DFT results

| Crystal | Space group | Case | Theory | Orientationally averaged effective hole mass (harmonic average) [m_0] | Strain energy [meV atom⁻¹] | Average in-plane normal stress (+ tensile, − compressive) [GPa] |
|---|---|---|---|---|---|---|
| SnSeS | P1 | +0.5% biaxial strain in the (001) plane | LDA | 0.495 | 0.471 | 0.637 |